Calculated properties

[GGA-PBEsol] Mg3Zn2CdO6 in P31m, (10-10) surface, 10.0 Å film: electron affinity (EA) = 4.2 eV
[r²SCAN] SiO2 in P6322, Ge substituting for Si, 1 in 12 (remark: doubtful: it includes the strain energy of another functional's geometry): substitution energy = 4.0 eV
[SevenNet-0 (machine-learned potential)] orthorhombic CoCuSi₂ in Pmn2₁ (remark: doubtful: it relaxed to a cell whose proportions differ from the given one's by over 8%): G_H = 42.15 GPa, aggregate Young's modulus Y (VRH) = 115.1 GPa
[PBE+D3(BJ)] monoclinic Sn₂Re₂AsS₇ in Cm, large pair separation: minimum distance between the two arsenic atoms = 4.730 Å
[GGA-PBE] 6R-TaS₂, freestanding sheet, 2L: near-Fermi-level density of states (DOS, window half-width ≈ 0.2 eV) = 0.562 states/eV per atom
[GGA-PBE] monoclinic ordered AlP₀.₂₅Sb₀.₇₅ in Cm, Te_Sb center (site 3 of 3), 16.7% Te doping: theoretical largest energy gap near the Fermi level = 0.528 eV, theoretical energy gap between occupied and unoccupied states = 0.000 eV
[GGA-PBEsol] rhombohedral Rb₂Sn₂O₃ in R-3m: highest zone-center phonon frequency of the computed cell = 674.5 cm-1
[GGA-PBE] tetragonal CuTi₂S₄ in I4₁/amd, Fe_Cu center, 1 in every 4 substituted: near-Fermi-level density of states (DOS, window half-width ≈ 0.4 eV) = 0.590 states/eV per atom, spin polarization around the Fermi energy = -30.78 %, net spin magnetisation per cell = 1.551 μB, maximum atom-resolved spin moment = 2.737 μB